At the rev-vdW-DF2 level, a CH3 adlayer on the Al/Cu-terminated (101) surface of θ-CuAl2 (1.41 nm² cell) (remark: not checked against measurements) shows an average E_ads at 0.7 adsorbates/nm², negative for exothermic adsorption of -2.19 eV, an average E_ads at 2.8 adsorbates/nm², negative for exothermic adsorption of -2.18 eV, an average E_ads at 4.3 adsorbates/nm², negative for exothermic adsorption of -2.16 eV, an average E_ads at 5.7 adsorbates/nm², negative for exothermic adsorption of -2.08 eV and an average E_ads at 7.1 adsorbates/nm², negative for exothermic adsorption of -2.02 eV. According to RPBE//rev-vdW-DF2, C2H4(ads) on Rh(100) (1.16 nm² cell) (remark: at best metastable in rev-vdW-DF2; a forced packing, past saturation) has an average E_ads at 7.7 adsorbates/nm², negative for exothermic adsorption of 0.62 eV. At the optB88-vdW//rev-vdW-DF2 level, an adlayer of vtms on Al/Cu-terminated η2-CuAl(001) (axes b < c < a) (1.48 nm² cell, vtms: vinyltrimethylsilane, SiC5H12) (remark: not checked against measurements; a forced packing, past saturation) shows an average E_ads at 4.1 adsorbates/nm², negative for exothermic adsorption of -0.21 eV. According to RPBE//rev-vdW-DF2, NO(ads) on Ir(100) (1.19 nm² cell) has an average E_ads at 11.8 adsorbates/nm², negative for exothermic adsorption of -1.68 eV and an average E_ads at 13.4 adsorbates/nm², negative for exothermic adsorption of -1.51 eV. According to RPBE//rev-vdW-DF2, NO adsorbed on Si/Ti-terminated Ti5Si3(0001) (1.44 nm² cell) (remark: not checked against measurements; the surface itself rearranges; at best metastable in rev-vdW-DF2; the program warned about an electronic state) has an average E_ads at 8.3 adsorbates/nm², negative for exothermic adsorption of -1.94 eV. At the r2SCAN+rVV10//rev-vdW-DF2 level, MoO3(ads) on Mo(321) (1.11 nm² cell) (remark: not checked against measurements; lies above a mixture of thinner and denser layers in rev-vdW-DF2) shows an average E_ads at 4.5 adsorbates/nm², negative for exothermic adsorption of -7.39 eV.